[r²SCAN] CoPd3Si4 (space group Pm), at 8 GPa: density of states N(E) averaged over approximately EF ± 0.2 eV = 0.262 states/eV per atom